| Formula | Space group | Case | Method | Remark | Result | lab value |
|---|---|---|---|---|---|---|
| Sr2HfPtO6 | C2/m | - | MACE-MPA-0 (machine-learned potential) | - | B_0 159 GPa | - |
| Ag2AuIn4 | C2/m | - | SevenNet-l3i5 (machine-learned potential) | doubtful: it relaxed to a cell whose proportions differ from the given one's by over 8%; without LO-TO splitting | highest-frequency Γ mode without LO–TO splitting 131 cm^-1 | - |
| cubic SrNbO3 | - | biaxially strained by +0.8% in the (111) plane | DFT (LDA) | - | theoretical E_gap 0.00 eV | - |
| wurtzite gallium arsenide | - | - | DFT (LDA) | - | conduction-band effective mass 0.03 m₀ | GaAs (phase not stated): electron mass = 0.0667 m_e (28 K, band-edge mass, conduction band minimum, cyclotron resonance) |
| AgGaSeSO8 | C2/m | ordered, space group C2/m, 100% unlike pairs | MACE-MPA-0+D3(BJ) (machine-learned potential) | - | Voigt–Reuss–Hill shear modulus 18.86 GPa; E_VRH 48.96 GPa; largest normal-mode wavenumber at the simulation cell's Brillouin-zone center 1185 cm^-1; energy relative to the ordered Cm structure -1.128 meV per atom; Voigt-Reuss-Hill Poisson ratio ν_VRH 0.298; polycrystalline longitudinal sound velocity 3.906 km s⁻¹ | - |
| Sr2Ag2PtO2Se2 | I4/mmm | - | hybrid DFT (HSE06) | doubtful | theoretical lowest direct bandgap 0.563 eV | - |
| FeIr2Al4 | I4/mmm | lattice fixed to that of FeCo2Al4 | DFT (PBEsol) | - | B_0 301 GPa | - |
| CoAlCl6 | C2/c | - | r2SCAN+rVV10 | doubtful | conduction-band effective mass 4.42 m₀ | - |
| Zr3Ir2RhAl3 | P-62m | - | DFT (PBEsol) | - | density of states within about 0.2 eV of the Fermi energy 0.531 states/eV per atom | - |
| ordered Sr0.5Ca0.5P2 | C2 | at p = 1 GPa | PET-OMat-S (machine-learned potential) | doubtful: it relaxed to a cell whose proportions differ from the given one's by over 8% | V/N 21.8 Å3/atom | - |
| MgBi2O6 | C2/m | - | DFT (r2SCAN) | - | V/N 13.7 Å3/atom | - |
| CrB-type vanadium monoboride | - | ε_[010] = -1.5%, uniaxial | mBEEF | - | density of states within about 0.2 eV of the Fermi energy 0.275 states/eV per atom; avg. Fermi velocity v_F 4.000 10⁵ m/s; total energy per atom referenced to zero strain 4.179 meV per atom; σ (uniaxial, tension positive) -10.91 GPa | - |
| CuAu3Ag2In4Sn2 | Fmm2 | - | DFT (r2SCAN) | doubtful | density of states within about 0.4 eV of the Fermi energy 0.383 states/eV per atom | - |
| TiTaFeCo | F-43m | -3% biaxial strain in the (001) plane | DFT (r2SCAN) | doubtful | orbital contribution to the magnetic moment of the most magnetic element 0.061 μ_B; total energy per atom referenced to zero strain 25.91 meV per atom; average in-plane stress (tensile positive) -10.33 GPa | - |
| CaYSe2 | R-3m | - | DFT (PBEsol) | - | lattice constant a 4.049 Å; lattice parameter c 20.20 Å; ρ 4.984 g/cm³; mean distance to the closest neighbouring atom 2.873 Å; d_min(Y–any atom) 2.866 Å | - |
| PbVO3 | P21/m | - | DFT (PBEsol) | - | Voigt–Reuss–Hill shear modulus 33.92 GPa; E_VRH 82.68 GPa; largest local magnetic moment (spin contribution) 0.750 μ_B; Voigt-Reuss-Hill Poisson ratio ν_VRH 0.219; polycrystalline longitudinal sound velocity 3.687 km s⁻¹; polycrystalline transverse sound velocity 2.212 km s⁻¹ | - |
| Yb4SiSe3 | Pmmm | - | PET-OMat-S (machine-learned potential) | - | energy relative to the ordered I4/mmm structure 10.10 meV per atom | - |
| Rh8Ga | I4/mmm | - | PET-OMat-S (machine-learned potential) | - | min. optical phonon freq. at Γ (imag. as negative) 123.5 cm^-1 | - |
| molybdenum monocarbide | F-43m | - | hybrid DFT (HSE06) | - | density of states within about 0.2 eV of the Fermi energy 0.427 states/eV per atom; avg. Fermi velocity v_F 5.182 10⁵ m/s; energy relative to the WC-type phase 713.3 meV per atom | - |
| MnAg2Sn | Fm-3m | on the lattice of MnPd2Sn | MS2 | - | density of states within about 0.2 eV of the Fermi energy 0.269 states/eV per atom; avg. Fermi velocity v_F 8.611 10⁵ m/s; spin polarization ratio near the Fermi energy -25.94 %; largest local magnetic moment (spin contribution) 3.847 μ_B | - |
| BeCu2GeS4 | Aem2 | - | hybrid DFT (HSE06) | - | ρ 4.024 g/cm³; mean distance to the closest neighbouring atom 2.172 Å; lattice constant a 7.398 Å; unit-cell parameter b 7.361 Å; lattice parameter c 10.21 Å | - |
| WNi5Al4 | P4/mmm | biaxially strained by +1.5% in the (001) plane | hybrid DFT (HSE06) | - | theoretical E_gap 0.00 eV | - |
| SnCu2SeS2 | C2/m | - | PET-OMat-S (machine-learned potential) | doubtful: it relaxed to a cell whose proportions differ from the given one's by over 8% | min. optical phonon freq. at Γ (imag. as negative) 32.61 cm^-1 | - |
| TiMo2Si3Ge3 | C2 | ε_[010] = -1.2%, uniaxial | hybrid DFT (HSE06) | - | density of states within about 0.2 eV of the Fermi energy 0.192 states/eV per atom | - |
| MgZr4N5 | I4/m | - | DFT (r2SCAN) | - | lattice constant a 7.197 Å; lattice parameter c 4.539 Å; ρ 6.488 g/cm³; mean distance to the closest neighbouring atom 2.254 Å | - |
| pyrochlore lead metastannate | - | - | r2SCAN+rVV10 | - | 589 nm reflectivity 15.70 %; real refractive index (589 nm) 2.183; Im(ñ) at 589 nm 0.475; real refractive index (193 nm) 1.965; Im(ñ) at 193 nm 1.059 | - |
| In3S4 | C2/m | - | DFT (LDA) | without LO-TO splitting | highest-frequency Γ mode without LO–TO splitting 290 cm^-1 | - |
| Ba2FeZnN | P4/mmm | - | hybrid DFT (HSE06) | not the ground state; doubtful | min. optical phonon freq. at Γ (imag. as negative) 41.82 cm^-1 | - |
| TiAu4 | Pnma | - | DFT (r2SCAN) | - | density of states within about 0.4 eV of the Fermi energy 0.425 states/eV per atom; ΔE (vs. I4/m phase) 0.69 meV per atom | - |
| CuTi2Sb3 | P-4m2 | lattice fixed to that of CuTa2Sb3 | PET-OMAD-S (machine-learned potential) | - | Voigt–Reuss–Hill shear modulus 41.09 GPa; E_VRH 107.7 GPa; elastic stiffness constant C11 126.1 GPa; elastic stiffness constant C12 93.63 GPa; elastic stiffness constant C13 69.11 GPa; elastic stiffness constant C33 137.1 GPa | - |
| TiAu6Sn | C2/m | biaxially strained by +2.25% in the (001) plane | MACE-MPA-0 (machine-learned potential) | doubtful: it relaxed to a cell whose proportions differ from the given one's by over 8% | V/N 18.6 Å3/atom | - |
| Sr2Zn3Al5 | P-4m2 | - | DFT (PBEsol) | - | V/N 20.6 Å3/atom | - |